At the r2SCAN+rVV10 level, Ho5Al2Bi2 in #64 (remark: 4f moments left out; the magnetic order is undecided) shows a net moment of 0.08 μB per atom.